Computed values

According to r2SCAN, polar orthorhombic (Pca21) ZrO2 with Ga on 6.25% of the cation sites and compensating vacancies on 1.56% of the O sites ((001) film, -1% biaxial strain, Zr30Ga2O63 SQS cell, single domain, axis 1 = long axis, axis 3 ∥ P (fluorite reference)) (remark: not checked against measurements) has an elastic constant C44 of 71 GPa, an elastic constant C55 of 62 GPa and an elastic constant C66 of 104 GPa. According to a collision-limit estimate on PBE0-D3(BJ), the gas-phase reaction AlBr3(PH3) → AlBr3 + PH3 (remark: not checked against measurements) has a common logarithm of an upper bound on the high-pressure-limit rate constant in s⁻¹ at 200 °C of 8.0, a common logarithm of an upper bound on the high-pressure-limit rate constant in s⁻¹ at 300 °C of 9.6 and a common logarithm of an upper bound on the high-pressure-limit rate constant in s⁻¹ at 400 °C of 10.8. At the harmonic transition-state theory on optB88-vdW//rev-vdW-DF2 level, the loss of one O atom from adsorbed CHCHO to the Mo(110) surface, leaving C2H2* and O* (remark: the same calculation in rev-vdW-DF2 missed its lab check on barriers) shows a log10 k_fwd (s⁻¹) at 200 °C of 12.5, a log10 k_fwd (s⁻¹) at 300 °C of 12.6, a log10 k_fwd (s⁻¹) at 400 °C of 12.7 and a log10(k_rev/s⁻¹) at 300 °C, per site at unit coverages of -8.0. At the one-shot HSE06 on r2SCAN+rVV10 orbitals and geometries level, an m-HfO2 (111) slab in vacuum (P21/c, 5 cation layers) (H2O uptake: 5 per 49 Å² per face) (remark: not checked against measurements) shows an E_rel w.r.t. monoclinic P21/c bulk and H2O(g) at 0 K of -85.6 meV per cation. At the transition-state theory on r2SCAN+rVV10 level, the reaction SiH4(g) → SiH3* + H* (dissociative adsorption) at the two atoms of the upper terrace's last dimer (bare Si and bare Si) on rebonded SB steps on clean Si(001)-(2×1) (in-plane supercell area 4.73 nm²) (remark: this method missed its lab check on barriers; the steps were kept buckled, though a level form with spins is lower in some methods) shows a log₁₀ of the rate of crossing the barrier from the gas, per free site, in s⁻¹, at p = 1 Torr and T = 400 °C of 2.9, a log₁₀ of the rate of crossing the barrier from the gas, per free site, in s⁻¹, at p = 1 Torr and T = 600 °C of 2.9, a log₁₀ of the rate of crossing the barrier from the gas, per free site, in s⁻¹, at p = 1 Torr and T = 800 °C of 3.0, a log₁₀ of the rate of crossing the barrier from the gas, per free site, in s⁻¹, at p = 1 Torr and T = 1000 °C of 3.1, a log10 of the rate constant in s⁻¹ from the adsorbed state at 400 °C of 8.8 and a log10 of the rate constant in s⁻¹ from the adsorbed state at 600 °C of 9.5. At the RPBE on rescaled rev-vdW-DF2 geometries level, substitutional Ta at the W site 1.2 Å below the Si-terminated (112) surface of tetragonal WSi2 (remark: the same calculation in rev-vdW-DF2 missed its lab check on pure metals) shows an energy to replace one tungsten atom with tantalum using the elemental solids as reservoirs of -0.25 eV and a solute segregation energy (zero at the corresponding site 5.1 Å deep, negative where this site is more stable) of -0.19 eV. According to scalar-relativistic LDA, an isolated neutral Zr–Os atom pair (lowest-energy electronic solution found, head-on encounter, energy as E_CM) (remark: not checked against measurements) has a distance of closest approach at 300 eV of 0.938 Å, a distance of closest approach at 1000 eV of 0.709 Å and a distance of closest approach at 3000 eV of 0.521 Å. According to transition-state theory on r2SCAN+rVV10, H2 adsorbed on amorphous Al2O3 surface of 7.2 OH/nm² carrying the O-WF5* product of the WF6 step O-H* + WF6 → O-WF5* + HF (1.11 nm² supercell, gas pressure 10 Pa) (remark: not checked against measurements; one patch of a glass that a learned potential made; the precursor's own reaction is doubtful; the slab has a lower form) has a log10 of the equilibrium site occupancy (fraction of sites) by the intact molecule at 250 °C, neglecting reactions of -8.0. According to LDA, tetragonal (P42/nmc) Hf0.5Zr0.5O2 with Sm on 18.8% of the cation sites and compensating vacancies on 4.69% of the O sites (stress-free, one quasi-random Hf13Zr13Sm6O61 cell) (remark: not checked against measurements; the tetragonal cell is distorted, and is tetragonal only on average; nearer to cubic than to tetragonal) has a min(a_pc, b_pc, c_pc) of 5.103 Å, a middle pseudocubic lattice parameter of 5.106 Å and a longest edge of the pseudocubic cell of 5.107 Å. At the ωB97M-V//r2SCAN+rVV10 level, the reaction HfCl4 → HfCl3* + Cl* (opening one of the surface's Si-O bonds) on a-SiO2 with a Si-CH3 coverage of 4.1 nm⁻² (in-plane cell area 1.45 nm²) (remark: not checked against measurements; may include the release of crowding strain; one patch of a glass that a learned potential made; the slab may have a lower form) shows a ΔE_r for forming the adsorbed products from the non-interacting reactants of -1.42 eV. At the PBE0-D3(BJ)//ωB97X-D3(BJ) level, the reactant complex of the gas-phase ligand exchange ScCp2Cl + AlH3 → ScHCp2 + AlH2Cl (singlet) (remark: not checked against measurements) shows an enthalpy at 298 K with respect to the infinitely separated reactants of -84.0 kJ/mol. According to HSE06-D3(BJ) on r2SCAN+rVV10 geometries, a parallel bilayer of MoSe2 sliding from AbA BcB to AbA CaC stacking (sites lettered from the bottom, anions in capitals) (remark: not checked against measurements) has a change in the vacuum-to-vacuum electric potential difference, top minus bottom of 92.7 mV and a switchable 2D polarization (half the absolute change in out-of-plane dipole moment per unit area) of 0.411 pC/m.